Q: What does PBE give for a (10-10) film of Ti (≈14 Å thick, Ti → Ta substitution at the outermost Ti sites)?
A: The theoretical energy band gap is 0.0 eV.

Task: estimate the r2SCAN+rVV10 result for a neutral Si-on-Ge antisite (site 3 of 4) in Ge4SiC [P3m1] (24-atom cell, from the pure elements) (remark: doubtful: it includes the strain energy of another functional's geometry).
Answer: defect formation enthalpy ΔHf 0.0 eV

Q: What does PBEsol give for a (110) film of intermetallic CoHf (≈9 Å thick, Hf → Be substitution at the outermost Hf sites)?
A: The electronic DOS in a window of about ±0.2 eV centered on the Fermi energy is 0.701 states/eV per atom.

Q: What does HSE06 give for the (110) surface of gallium phosphide GaP (t_film = 21.1 Å)?
A: The theoretical direct band gap is 2.381 eV.
Experiment gives bulk GaP (F-43m) a smallest direct gap of 2.74 eV.

Task: estimate the PBEsol result for orthorhombic hafnium gallium silicide Hf2GaSi [#31].
Answer: a-axis lattice constant 3.722 Å, unit-cell edge length b 7.067 Å, cell parameter along the c axis 5.298 Å, crystal density 10.84 g cm⁻³ and average nearest-neighbour interatomic distance 2.586 Å

Q: What does PBEsol give for the (110) tetragonal intermetallic FeCoPd surface [#107] (t_film = 5.8 Å)?
A: The magnetic moment per atom is 1.7 μ_B/atom.

Task: estimate the PBEsol result for the (110) tetragonal ordered Sc0.6In0.4N surface [#139] (t_film = 9.1 Å).
Answer: average nearest-neighbour interatomic distance 2.206 Å, slab thickness d between the centres of the outermost atoms 6.984 Å and closest atom–atom distance 2.146 Å

Q: What does PBE give for a neutral H interstitial in wurtzite AlN [P63mc] (36-atom cell, N-rich)?
A: The defect formation enthalpy ΔHf is 2.8 eV.

Q: What does PBEsol give for a neutral vacant O site in cubic barium zirconium tin oxide Ba2ZrSnO6 [#225] (40-atom host supercell, chemical potentials taken from the elemental phases) (remark: doubtful: it includes the strain energy of another functional's geometry)?
A: The defect formation enthalpy ΔHf is 4.7 eV.

Q: What does PBE give for tetragonal ordered Si0.5Ge0.5C [#115]?
A: The average volume per atom is 11 Å³ per atom.

Task: estimate the PET-MAD-S 1.6 (machine-learned potential) result for the (11-20) CuPt-ordered Ga0.5Al0.5As surface (t_film = 6.0 Å).
Answer: surface formation energy 0.8 J m⁻²

Q: What does PBE give for trigonal Hg2ZnS2Se [#156] (remark: doubtful)?
A: The Voigt–Reuss–Hill shear modulus is 16.79 GPa, the polycrystalline Young's modulus (Hill) is 45.37 GPa, the c11 is 72.11 GPa, the c12 is 37.63 GPa, the c13 is 36.15 GPa and the c33 is 95.92 GPa.